Simulation summary

rhombohedral Al3Sn(BO3)4 (space group R32) / r²SCAN / V/N 9.0 Å³ per atom
tetragonal CaPdBN (space group P4/nmm) / r2SCAN+SOC (remark: The undoped crystal's own electrons and holes change the coefficient by 10 μV/K or more up to 10²⁰ per cm³ at 300 K, up to 10²¹ at 600 K and up to 10²¹ at 900 K, and the second set's often at heavier doping and lower temperature too. Those values, of which some even have their sign reversed, hang on the overlap, and on giving electrons and holes the same relaxation time. r2SCAN can close a real gap. HSE06 gives these bands no gap) / Seebeck coefficient at zero doping and 300 K with 1/τ(E) ∝ DOS(E) -1 μV/K / Seebeck coefficient at zero doping and 600 K with 1/τ(E) ∝ DOS(E) 11 μV/K / Seebeck coefficient at zero doping and 900 K with 1/τ(E) ∝ DOS(E) 21 μV/K
monoclinic KZn4(BO3)3 (space group P2/c), calculated at 300 K / r²SCAN / wavenumber below which modes carry 50% of the heat in a polycrystal with 100 nm grains 49 1/cm / wavenumber below which modes carry 90% of the heat in a polycrystal with 100 nm grains 175 1/cm
CrO(SeO4) (space group P-1) / r²SCAN / magnetic moment per atom 0.00 Bohr magnetons per atom
cubic NiSi2 (space group Fm-3m), calculated at 300 K / r²SCAN (remark: metallic, and in good metals electrons carry most of the heat; the lattice part leaves out scattering by electrons, so may be too high) / electronic thermal conductivity LσT at room temperature (Wiedemann–Franz) 63 W m-1 K-1 / κ_lat 35 W m-1 K-1 / isotope-pure lattice thermal conductivity (LTC) 37 W m-1 K-1 / κL at 100 nm grain size 25 W m-1 K-1 / lattice thermal diffusivity 13 mm²/s / volumetric specific heat at constant volume 2.71 MJ/(m³ K) / heat-capacity-weighted anharmonic linewidth (% of frequency) 0.53
orthorhombic CsEuSiS4 (space group P2_12_12_1) / r2SCAN+rVV10 (remark: may be too low, without LO-TO splitting) / frequency of the highest phonon mode 543 1/cm
monoclinic AgBi(CO3)2 (space group C2/c) / r²SCAN / electronic part of the relative permittivity (εel) 3.62 / ionic dielectric constant ε_ion 12.8 / optical index n 1.90 / n_max − n_min 0.224 / reflectance R (hν < Eg) 0.097 / high-frequency polarizability α∞ 14.6 Å³ per formula unit
ScRhSi2 (space group Pnma), electrons / HSE06+SOC / Seebeck coefficient (1e+18 cm⁻³ doping, 900 K) 6 μV/K / Seebeck coefficient (1e+19 cm⁻³ doping, 900 K) 6 μV/K / Seebeck coefficient (1e+20 cm⁻³ doping, 900 K) 6 μV/K / Seebeck coefficient (1e+21 cm⁻³ doping, 900 K) 4 μV/K